We ran B3LYP-D4/C-PCM on the second transition state in the aqueous cleavage of the Ge-O bond of Ge(OH)F2-OSiH3 (a cluster model of SiGe's oxide) by F⁻ (3 further explicit waters, etchant at 1 mol/L, associative path; at this point: H transfer) and found that its internuclear distance of the scissile Ge–O bond to the leaving group is 1.797 angstrom and its magnitude of the imaginary vibrational frequency is 114 cm^-1.